* HfTi2Fe6Sn3 (space group Immm): DFT-HSE06 energy of mixing from TiFe2Sn and HfFe2Sn in the Fm-3m structure 9.697 meV/atom